First-principles data

Calculations on Si migration along the Σ5 (210)[001] symmetric tilt grain boundary in fcc Al with DFT-PBEsol (remark: the same calculation in r2SCAN missed its lab check) yield a migration barrier of the pair of substitutional Si and a vacancy on Al sites (along [001]) of 0.51 eV, a migration barrier of the pair of substitutional Si and a vacancy on Al sites (along [1-20]) of 0.58 eV, a migration barrier of the Si interstitial or interstitialcy (along [001]) of 0.50 eV and a migration barrier of the Si interstitial or interstitialcy (along [1-20]) of 0.90 eV.